DFT results

Within HSE06 hybrid DFT, HfIrSn (F-43m) is found to have an elastic stiffness c44 of 36.85 GPa, a νH of 0.373, a longitudinal wave velocity of the polycrystalline aggregate of 4.127 km s⁻¹, an aggregate shear-wave velocity VS of 1.857 km s⁻¹ and a θD from the mean sound velocity of 225.7 K.